With rev-vdW-DF2//r²SCAN+rVV10, we obtain for Sn(NEtMe)4 adsorbed on α-cristobalite SiO2(101) with 4.9 single silanols per nm² (coverage 0.61 per nm², intact) (remark: the same calculation in r2SCAN+rVV10 missed its lab check) an energy of adsorption, negative when adsorption is favorable of -1.37 eV.
With HSE06-D3//r²SCAN+rVV10, we obtain for acetone adsorbed on bare Cu2O(111) (coverage 0.81 per nm², intact) an energy of adsorption, negative when adsorption is favorable of -1.33 eV.
Calculations on SF6 adsorbed on an amorphous Al2O3 surface carrying 7.2 F per nm² (coverage 0.90 per nm², intact) with ωB97M-V//r²SCAN+rVV10 (remark: not checked against measurements; one small patch, and a learned potential made the glass; the surface is metastable, as it has a lower form) yield an energy of adsorption, negative when adsorption is favorable of -0.43 eV.
With RPBE-D3//r²SCAN+rVV10, we obtain for HNMe2 adsorbed on 4H-SiC(0001), with one OH on each top Si atom (coverage 1.02 per nm², intact) (remark: not checked against measurements; an idealized termination) an energy of adsorption, negative when adsorption is favorable of -0.57 eV.